Simulation summary

## Fe in place of Ti paired with a vacancy of O at the head-to-tail 90° domain wall on (101) in tetragonal PbTiO3, charge +1, defect at (0.5, 0.5, 0.5) and (0.5, 0.5, 1) of the non-polar parent's cell, one defect per 89 Å² of wall
r²SCAN+rVV10 results
distance from Fe to its nearest bonded neighbour at the lowest-energy domain-wall site: 1.90 Å
AIM charge of Fe (Bader partitioning) at its optimal site at the domain wall: 1.80 e
magnetic moment of Fe (at its best place at the wall): 4.01 μB
d_min(Fe) in the preferred domain: 1.95 Å
Bader charge on Fe in the energetically favoured domain: 1.81 e
magnetic moment of Fe (in its preferred domain): 4.02 μB

## polar Pca2₁ orthorhombic HfO₂, (111) film at 0% biaxial strain, uniform polarization reversal with the polar and spacer layers swapping roles
LDA results
remark: not checked against measurements; another path to the same state is lower
polarization reversal barrier: 116.8 meV per formula unit

## gas-phase reaction [Y(SMe)3]2 → 2 Y(SMe)3
a collision-limit estimate on ωB97M(2)//PBE0-D3(BJ) results
remark: not checked against measurements
log10(k∞,max/s⁻¹) at 200 °C: -14.6
log10(k∞,max/s⁻¹) at 300 °C: -8.7
log10(k∞,max/s⁻¹) at 400 °C: -4.5

## dissociation of adsorbed AlH(N(CH₃)₃) into adsorbed AlH and adsorbed N(CH₃)₃ on Rh(111)
r²SCAN+rVV10//rev-vdW-DF2 results
remark: this method puts whole depositions too far uphill; the slab's lower magnetic state isn't used
reaction energy for separately adsorbed reactants and products: 0.44 eV

## second intermediate in the aqueous cleavage of the Si-O bond of SiF3-OH by OH⁻, 3 further explicit waters, etchant at 1 mol/L, associative path; at this point: adduct
ωB97M-V/SMD//B3LYP-D4 results
Si-O WBO (bond to leaving group): 0.57
IAO atomic charge at the Si centre: 1.94 e
net atomic charge of the leaving O from IAO population analysis: -0.90 e

## CH₂NH adsorbed on (101̄1)-oriented ε-TaN terminated by nitrogen atoms
detailed balance with unit sticking on optB88-vdW//rev-vdW-DF2 results
remark: the same calculation in rev-vdW-DF2 missed its lab check on binding energies
log10 k_des (s⁻¹) at 200 °C: -16.7
log10 k_des (s⁻¹) at 300 °C: -10.7
log10 k_des (s⁻¹) at 400 °C: -6.5

## disilicon dinitride oxide in Cmc2₁, Al_Si–V_N complex, charge +1, spin 1/2, about C1 symmetry, nucleus: Si with 1 O at 1.59 Å and 2 N at 1.69 Å, 3.12 Å from the atom with the most spin
r²SCAN on HSE06 geometries results
remark: this charge is never the stable one; not fully relaxed; the isotropic part lacks core polarization
isotropic part of the ²⁹Si hyperfine tensor: -162 MHz
anisotropic ²⁹Si hyperfine constant b (A∥ = a + 2b): -19.6 MHz

## monoclinic zirconia, Ti_Zr, charge -2, spin 1, about C1 symmetry, nucleus: Ti with 7 O at 2.15 to 2.35 Å, part of the defect and with the most spin
PBEsol on HSE06 geometries results
remark: not checked against measurements
⁴⁷Ti quadrupolar coupling constant: -18.7 MHz

## gas-phase ion-pair formation e⁻ + iPr-amd → (CH3)2CHNC(CH3)NC(CH3)2⁺ + H⁻ + e⁻, parent molecule: the neutral radical of the N,N'-diisopropylacetamidinato ligand
PBE0-D3(BJ)//ωB97X-D3(BJ) results
remark: not checked against measurements
0 K thermochemical threshold energy: 8.38 eV

## a-SiO₂ (4.1 OH/nm²), reaction O-H* + MoO2Cl2 → O-MoO2Cl* + HCl at a full inhibitor layer of pyridine (bound by pyridine → pyridine*; 2.1 per nm²), less one molecule per cell,, 1.45 nm² cell, gas at 10 Pa
transition-state theory on rev-vdW-DF2//r²SCAN+rVV10 results
remark: not checked against measurements; one patch of a glass that a learned potential made; the slab has a lower form; with estimated vibrations
kB T² d ln k/dT for the reaction from the adsorbed state at 400 °C: 0.93 eV
log10 k_fwd (k_fwd in s⁻¹, adsorbed reactant) at 400 °C: 6.2
log10 of the back-reaction rate constant in s⁻¹ at 400 °C: 11.7
base-10 logarithm of the reactive sticking coefficient, 400 °C: -4.8

## tantalum carbide in Fm3̄m, Zn_C, rich limits set by the pure elements or spontaneous vacancies, ignoring other compounds
RPBE on r²SCAN geometries results
remark: not checked against measurements
heat of solution of bulk zinc at the Ta-rich limit: 3.80 eV
heat of solution of bulk zinc at the C-rich limit: 4.21 eV

## clean Ru(0001) surface, reaction CF3COOH → O2CCF3* + H*, 1.01 nm² cell, gas at 10 Pa
transition-state theory on rev-vdW-DF2//r²SCAN+rVV10 results
remark: this method missed its lab check on sticking probabilities; assumes that the H is carried off
lg(r_net / s⁻¹) per site, competing pathways excluded, T = 150 °C: 4.4
lg(r_net / s⁻¹) per site, competing pathways excluded, T = 250 °C: 4.3
lg(r_net / s⁻¹) per site, competing pathways excluded, T = 350 °C: 4.3
lg(r_net / s⁻¹) per site, competing pathways excluded, T = 450 °C: 4.2

## 0.25 ML O(fcc)/Ir(111)-(2×2), C atom (in CO; bonded to O, and to Ir of the surface) of reacted CoCp(CO)2 (split into C6H5CoO (on Ir) and CO (on Ir)), coverage 0.98 per nm²
r²SCAN ΔSCF on r²SCAN+rVV10 geometries results
remark: its lab check passed, but had no case like this; other products may be lower
C 1s binding energy (referenced to the Fermi level, calibrated to one measured line): 286.19 eV

## InGaZnO₄ (amorphous), Ga atom (bonded to 5 O; to 4 O without the defect; 2.53 Å from the defect) (the higher in coupling of 2 such) at interstitial H (charge -1; as a hydroxyl; nearest metals Ga at 2.5 Å, Ga at 2.5 Å, Ga at 2.8 Å, Ga at 2.9 Å and In at 3.0 Å)
r²SCAN results
remark: such values missed their lab check; a learned potential made the glass; metals trap two of the electrons, and in HSE06 such forms are almost never as stable as charge +1; includes a lasting rearrangement of the glass
⁷¹Ga C_Q: 15.6 MHz
electric field gradient asymmetry parameter: 0.61

## OH-terminated a-MoO₃ (4.1 OH/nm²) as a model for molybdenum native oxide, reaction O-H* + butanal → O-(butanal·H)*, 1.46 nm² cell
rev-vdW-DF2//r²SCAN+rVV10 results
remark: r2SCAN+rVV10 missed its lab check on barriers; from a constrained structure, not a true saddle; one patch of a glass that a learned potential made
activation energy from the adsorbed state: 0.49 eV
ETS − E(separated reactants): -0.48 eV

## gas-phase dissociation AlCl2(OMe) → AlCl2 + OCH3
r²SCAN-D4//ωB97X-D3(BJ) results
remark: not checked against measurements
bond cleavage energy at 0 K: 4.53 eV

## amorphous In-Zn-O with In:Zn = 1:1, In atom (bonded to 6 O at 2.12 to 2.37 Å), defect-free, quenched sample 2
r²SCAN results
remark: such values missed their lab check, which had only other elements; a learned potential made the glass
¹¹⁵In NMR quadrupolar coupling parameter C_Q: -159 MHz
electric field gradient asymmetry parameter: 0.45

## gas-phase dissociative electron attachment e⁻ + tBuCl → tBu⁻ + Cl, parent molecule: tert-butyl chloride
PBE0-D3(BJ)//ωB97X-D3(BJ) results
remark: not checked against measurements
0 K thermochemical threshold energy: 3.71 eV

## vacuum-separated Hf₀.₅Zr₀.₅O₂ (001) slab containing 2 cation layers and constructed from the monoclinic structure (space group P21/c), Hf and Zr in alternate planes, with 2 × (O replaced by 2 F) on each face per 27 Å² cell
r²SCAN+rVV10 results
remark: not checked against measurements
mean bond length of F bound to 1 cation (at the face with the higher vacuum level): 1.89 Å
mean Bader charge of F bound to 1 cation (at the face with the higher vacuum level): -0.66 e
mean bond length of fluorine with 2 cation neighbours on the face of higher vacuum level E_vac: 2.09 Å
mean Bader charge qB of fluorine with 2 cation neighbours at the face where the vacuum level is higher: -0.74 e
mean bond length of oxygen with 3 cation neighbours on the face of higher vacuum level E_vac: 2.09 Å
mean Bader charge qB of oxygen with 3 cation neighbours at the face where the vacuum level is higher: -1.29 e

## 4H-SiC in P63mc, O on C's site, in its lowest form at each charge
r²SCAN results
remark: not checked against measurements
relaxation volume for q = +2, EF at the VBM: -1.2 Å3
relaxation volume at charge +2, Fermi level at the bottom of the conduction band: -0.5 Å3
strain derivative of the defect formation energy, dE_f/dε, for biaxial tension in the (001) plane, q = +2, EF at the VBM: -43 meV/%
linear coefficient of E_f(ε) for uniaxial stress in the [100] direction, ε > 0 in tension, charge state +2, εF at the VBM: -17 meV/%

## gaseous YCl3(NH2Me)
PBE0-D3(BJ) results
μ: 5.12 D
energy of the highest occupied molecular orbital: -8.56 eV
computed HOMO-LUMO energy gap: 7.43 eV
E_ZPE: 184.7 kJ/mol
standard absolute molar entropy, 298 K: 435 J/(mol K)
harmonic wavenumber of the strongest infrared band: 363 cm^-1

## gas-phase dissociative ionization e⁻ + Pd(hfac)2 → Pd(hfac) + hfac⁺ (rearranged) + 2 e⁻, hfac: hexafluoroacetylacetonato
PBE0-D3(BJ)//ωB97X-D3(BJ) results
remark: not checked against measurements
0 K thermochemical threshold energy: 13.54 eV

## bixbyite In2O3 in Ia-3, Cd on In's site, in its lowest form at each charge
r²SCAN results
remark: the supercell may bias an open shell's anisotropy; not checked against measurements
lowest eigenvalue of the elastic dipole tensor in charge state 0 (positive for lattice expansion): 1.6 eV
P2 (q = 0), elastic dipole tensor eigenvalue with P1 ≤ P2 ≤ P3 (positive for expansion): 2.9 eV
elastic dipole tensor, max. principal value (q = 0, > 0 for expansion): 3.6 eV

## gas-phase ion-pair formation e⁻ + Ta(NtBu)Br2 → Ta(NtBu)Br⁺ + Br⁻ + e⁻
r²SCAN-D4//ωB97X-D3(BJ) results
remark: not checked against measurements
0 K thermochemical threshold energy: 8.20 eV

## SiBr3CH3 adsorbed on Mo(110)
rev-vdW-DF2 results
d_min(Br–Mo), adsorbate Br to surface Mo: 2.77 Å
r(C–H) within the adsorbate: 1.10 Å
r(C–Si) within the adsorbate: 1.87 Å
r(Si–Br) within the adsorbate: 2.29 Å

## the reaction Al(CH2CHCH2)(N(CH3)2)* → Al(CH2CHCH2)* + N(CH3)2* on Al/Co-terminated CoAl(110)
harmonic transition-state theory on r²SCAN+rVV10//rev-vdW-DF2 results
remark: the same calculation in rev-vdW-DF2 missed its lab check on barriers; the slab's lower magnetic state isn't used
base-10 logarithm of the forward reaction rate constant in s⁻¹ at 200 °C: 3.9
base-10 logarithm of the forward reaction rate constant in s⁻¹ at 300 °C: 5.6
base-10 logarithm of the forward reaction rate constant in s⁻¹ at 400 °C: 6.8
log10 of the backward rate constant in site⁻¹ s⁻¹ at 300 °C and unit coverages: 5.5

## clean Si(001)-2×1, strained by −1.5% in its plane, reaction Te (adatom) + Si (top layer) → Te (top layer) + Si (adatom) (an adatom's exchange into the top layer), 2.29 nm² cell
transition-state theory on RPBE//r²SCAN+rVV10 results
remark: not checked against measurements
log10 of the rate constant in s⁻¹ at 400 °C: 0.1
log10 of the rate constant in s⁻¹ at 600 °C: 3.1
log10 of the rate constant in s⁻¹ at 800 °C: 4.9
log10 of the rate constant in s⁻¹ at 1000 °C: 6.2

## tungsten diselenide in P6₃/mmc, 2H polytype, in tension along [0001], other stresses relaxed
r²SCAN+rVV10 results
ε_trans along [21̄1̄0] at ε_axial = +1%: 0.0 %
ε_trans along [21̄1̄0] at ε_axial = +2.5%: -0.1 %
ε_trans along [21̄1̄0] at ε_axial = +5%: -0.1 %
ε_trans along [21̄1̄0] at ε_axial = +7.5%: -0.2 %
ε_trans along [21̄1̄0] at ε_axial = +8.8%: -0.2 %
ε_trans along [21̄1̄0] at ε_axial = +9.4%: -0.2 %

## C on S's site beside C on S's site in the same plane in free-standing monolayer 2H-MoS2
r²SCAN+rVV10 results
remark: not checked against measurements
pairing energy (energy released on pairing) for neutral pair from neutral constituents: 0.04 eV

## electron-impact ion-pair formation from gas-phase CrCl₃ giving CrCl₂⁺ and Cl⁻
CCSD(T)//ωB97X-D3(BJ) results
remark: not checked against measurements; some of this molecule's thresholds have a large triples correction
0 K thermochemical threshold energy: 9.06 eV

## Hf₀.₅Zr₀.₅O₂ (polar orthorhombic, Pca2_1) co-doped with Al on 12.5% and Si on 6.25% of cation sites, with charge-compensating vacancies on 3.12% of the O sublattice, stress-free, one quasi-random Hf13Zr13Al4Si2O62 cell
LDA results
remark: not checked against measurements; uncertain, as one strain is very soft
bulk modulus (Voigt–Reuss–Hill average): 198 GPa
Hill shear modulus, GH: 72 GPa

## Al:HfO₂, tetragonal P42/nmc, 6.25% cation-site substitution with 1.56% compensating and 1.56% additional uncompensated O-site vacancies, stress-free, one quasi-random Hf30Al2O62 cell
r²SCAN+rVV10 results
remark: the tetragonal cell is distorted, and is tetragonal only on average
mean net Bader charge of Al: 2.58 e
mean net Bader charge of Hf: 2.69 e
mean net Bader charge of O: -1.39 e